DFT results

| Crystal | Space group | Functional | Result |
|---|---|---|---|
| NbReSe4 | No. 187 | PBE+D3(BJ) | crystal density 8.157 g/cm3; average nearest-neighbour interatomic distance 2.553 Å; lattice parameter a 3.382 Å; cell parameter along the c axis 12.23 Å; Nb-site bond length averaged over the 6 nearest neighbours 2.584 Å |
| Hf4Ti2SiGeO16 | No. 115 | r2SCAN | crystal density 6.970 g/cm3; average nearest-neighbour interatomic distance 1.801 Å; lattice parameter a 6.668 Å; cell parameter along the c axis 6.250 Å; Ti-site bond length averaged over the 4 nearest neighbours 1.794 Å |